DFT results

DFT-r2SCAN gives GaSb (F-43m) with Al on 3.12% of the Ga sites (5.5×10²⁰ cm⁻³) (periodic array of neutral dopants, at the undoped r2SCAN+rVV10 lattice) (remark: not checked against measurements) a calculated shift in band-gap energy when only the dopants' lattice strain is included of -0.006 eV.